DFT results

Task: estimate the DFT (LDA) result for Hf$_{0.5}$Zr$_{0.5}$O$_2$ (polar orthorhombic Pca2₁) doped with Sc on 12.5% of the cation sublattice and charge-balanced by vacancies on 3.12% of O sites (unstressed, one Hf$_{14}$Zr$_{14}$Sc$_4$O$_{62}$ special quasi-random structure, single-domain, long axis labelled 1, positive 3 along the polarization relative to the fluorite parent phase) (remark: not checked against measurements; the polar phase is strongly distorted).
Answer: elastic stiffness coefficient c11 (Voigt notation) 360 GPa, elastic stiffness coefficient c22 (Voigt notation) 420 GPa, elastic stiffness coefficient c33 (Voigt notation) 423 GPa, elastic stiffness coefficient c23 (Voigt notation) 144 GPa, elastic stiffness coefficient c13 (Voigt notation) 119 GPa and elastic stiffness coefficient c12 (Voigt notation) 149 GPa

Q: What does DFT-r2SCAN give for wurtzite Zn$_{0.67}$Mg$_{0.33}$O with 2.08% of the anions replaced by Se (stress-free, Zn$_{32}$Mg$_{16}$O$_{47}$Se SQS supercell, one configuration, monodomain) (remark: not checked against measurements)?
A: The elastic stiffness coefficient c11 (Voigt notation) is 202 GPa, the elastic stiffness coefficient c12 (Voigt notation) is 116 GPa, the elastic stiffness coefficient c13 (Voigt notation) is 102 GPa, the elastic stiffness coefficient c33 (Voigt notation) is 191 GPa and the elastic stiffness coefficient c44 (Voigt notation) is 43 GPa.